Calculated properties

compound & symmetry & system & theory & remark & result \\
\hline
gaseous SiHFBrI & - & name: bromofluoroiodosilane & ωB97M-V//ωB97X-D3(BJ) & - & Si-centred 3p character of the orbital holding the additional electron in the structurally relaxed anion 28 %; I-centred 5p character of the orbital holding the additional electron in the structurally relaxed anion 24 %; Si-centred 3s character of the orbital holding the additional electron in the structurally relaxed anion 22 %; Br-centred 4p character of the orbital holding the additional electron in the structurally relaxed anion 16 %; excess-electron orbital RMS radius (optimised anion) 2.4 Å \\
gaseous NiHBr⁺ & - & doublet, rearranged, cation of: bromohydridonickel & ωB97X-D3(BJ) & - & R_Ni–H 2.965 Å; R_Ni–Br 2.400 Å; θ_Br-Ni-H 28 degrees \\
bare CoSi2(111), ending in a Si-Co-Si trilayer & - & surface Si atom (bonded to 3 Co and Si, and to N of the adsorbate; 0.1 Å above the adsorbate-free surface's top heavy atom) beside intact adsorbed Zr(NEtMe)4, coverage 0.91 per nm² & RPBE ΔSCF on r²SCAN+rVV10 geometries & its lab check passed, but had no case like this & Si 2p3/2 XPS peak position on a Fermi-referenced binding-energy scale calibrated with one measured line 99.47 eV; binding energy offset of the silicon 2p3/2 photoemission peak from the substrate's own peak -0.03 eV \\
cleavage of the Si–F bond in the Si(SiH3)3–F cluster model of halogen-etched silicon by OH⁻ in aqueous solution & - & no further explicit waters, etchant at 1 mol/L, associative path & DLPNO-CCSD(T)/CBS//B3LYP-D4 plus ωB97M-V/SMD solvation & this method missed its lab check; with so few waters the separated reactants lie too high, so the etchant seems too reactive & Δ‡G at 25 °C (greatest increase from the reactants or any preceding local minimum) 32.1 kJ/mol; log10 of the Eyring rate constant per bond (s⁻¹) at 25 °C and 1 M etchant 7.2 \\
aniline adsorbed on TiN(111), with a full layer of O in the places of the next N, and H on one O in three & - & coverage 1.08 per nm², intact & rev-vdW-DF2 & not checked against measurements; an idealized termination & ΔE_ads (negative means binding) -0.86 eV \\
Rb–W pair (neutral atoms, isolated) & - & b = 0 trajectory on the lowest electronic state found, as a function of relative translational energy & scalar-relativistic MP2 & not checked against measurements; lacks spin-orbit coupling, which matters here & classical turning point at 3 eV 2.063 Å; classical turning point at 10 eV 1.757 Å; classical turning point at 30 eV 1.482 Å; classical turning point at 100 eV 1.187 Å \\
Pd5InSe & P4/mmm & r2SCAN structure & r²SCAN + Boltzmann transport with a constant mean free path & this method missed its lab check & low-field Hall coefficient R_0 for H ∥ a at T = 295 K -5.61 ×10⁻¹⁰ m³/C; ordinary Hall coefficient R_0 in the low-field limit (T = 295 K, H ∥ c, negative for electrons) -4.33 ×10⁻¹⁰ m³/C; direction-averaged ordinary low-field Hall coefficient R_H at 295 K (negative for electrons) -5.19 ×10⁻¹⁰ m³/C \\
reaction MoH2(EtCp)2(g) + 14 H2O(g) → Mo(s) + 14 CO(g) + 24 H2(g) & - & - & ωB97M-V with measured sublimation enthalpies & this method missed its lab check & ΔH_298K for the reaction 17.80 eV \\